Simulation summary

Mg₄PdAg₂ in #166, Cd atom occupying an Ag lattice site, 1 in every 8 substituted; r2SCAN+SOC; electronic density of states near the Fermi level (within about 0.4 eV): 0.304 states/eV per atom
ordered PtS₀.₂₅Se₁.₇₅ in #156, neutral Li at an interstitial site, periodic cell with 36 atoms; rVV10; electronic density of states near the Fermi level (within about 0.4 eV): 0.322 states/eV per atom
TiMo3Ge7Si in Pm, neutral Ge vacancy (next to 2 Ge, 2 Mo and 2 Ti), 24-atom cell; HSE; electronic density of states near the Fermi level (within about 0.4 eV): 0.354 states/eV per atom
ZrV₃Mo₂N₆ in #156, neutral C at an interstitial site, periodic cell with 48 atoms; r2SCAN+SOC; electronic density of states near the Fermi level (within about 0.4 eV): 0.476 states/eV per atom
TiVGe in I4/mmm, neutral Ge vacancy, 30-atom cell; LDA; electronic density of states near the Fermi level (within about 0.4 eV): 0.761 states/eV per atom
Zr3CrAl2C2 in P3m1, neutral Al-on-Zr antisite (site 1 of 3), 32-atom cell; HSE; electronic density of states near the Fermi level (within about 0.4 eV): 0.268 states/eV per atom; spin polarization P close to the Fermi level: -4.86 %; total spin magnetic moment of the cell: 8.785 μB; largest atomic spin magnetic moment: 2.533 μB
RuIrNi2Al4 in R-3m; GGA-PBEsol; electronic density of states near the Fermi level (within about 0.4 eV): 0.472 states/eV per atom
WRh₃ in #194, Sn atom occupying a W lattice site, 25% Sn doping; LDA; electronic density of states near the Fermi level (within about 0.4 eV): 0.763 states/eV per atom
PtGaSi in #216, Pb atom occupying a Si lattice site, 1 in every 8 substituted; r2SCAN+SOC; electronic density of states near the Fermi level (within about 0.4 eV): 0.298 states/eV per atom
Hf₂TaSe₃Te₃ in #156, neutral antisite Se on the Te sublattice (site 3 of 3), periodic cell with 36 atoms; LDA; electronic density of states near the Fermi level (within about 0.4 eV): 0.369 states/eV per atom
AuCu₂InSn₄ in #164; r²SCAN; electronic density of states near the Fermi level (within about 0.4 eV): 0.395 states/eV per atom
Hf₅Zr₃In₂Bi₂ in #44; GGA-PBEsol; electronic density of states near the Fermi level (within about 0.4 eV): 0.771 states/eV per atom; enthalpy of mixing ΔH_mix from the Cmmm end members Hf₄InBi and Zr₄InBi: 0.245 meV per atom